Computed values

According to r2SCAN+rVV10, Au2SbSe3 (P-1) has a mass density of 8.36 g cm⁻³, a decomposition energy ΔE_d (compound minus competing phases) of 66 meV/atom, a cohesive energy per atom of 3.19 eV atom⁻¹ and an electronic DOS g(E_F) of 0.09 per eV per atom.